Calculated properties

DFT (r2SCAN) run on TiSi (titanium monosilicide) in Pnma, No. 62, diffusion of interstitial Br, at the rate-limiting saddle point for three-dimensional migration, Br adjacent to 6 Ti and 4 Si, host Si shifted off the lattice sites, while at equilibrium Br replaces one Si and pushes it out finished: Br Bader charge = -0.89 e, Bader atomic volume of bromine = 19.2 Å³
r2SCAN on r2SCAN+rVV10 geometries run on Ru(0001), with a quarter layer of O in hcp hollows (2×2), Br atom (in Br3Ti; bonded to Ti) of reacted TiBr4 (split into Br3Ti (on O and Ru) and Br (on Ru)), coverage 0.99 per nm² (remark: other products may be lower) finished: Bader charge on Br in the ground state = -0.54 e, QTAIM charge of Br in the presence of the core hole, including the hole's charge = 0.04 e, adsorbate Bader electron gain in the core-hole state (overstates charge transfer) = 0.77
r2SCAN on r2SCAN+rVV10 geometries run on clean C54-TiSi2(001) slab, Br atom (bonded to Ti of the surface; one of 2 alike) of reacted Br2 (split into 2 × Br (on Ti)), θ = 0.64 nm⁻² (remark: the thin slab distorts; the surface is metastable, as it has a lower form; other products may be lower) finished: Bader charge on Br in the ground state = -0.59 e, QTAIM charge of Br in the presence of the core hole, including the hole's charge = 0.01 e, adsorbate Bader electron gain in the core-hole state (overstates charge transfer) = 0.44
r2SCAN on r2SCAN+rVV10 geometries run on unterminated 4H-SiC(11-20) surface, Br atom (bonded to Si of the surface) of reacted HBr (split into Br (on Si) and H (on C)), θ = 0.93 nm⁻² (remark: other products may be lower) finished: Bader charge on Br in the ground state = -0.71 e, QTAIM charge of Br in the presence of the core hole, including the hole's charge = 0.03 e, adsorbate Bader electron gain in the core-hole state (overstates charge transfer) = 0.26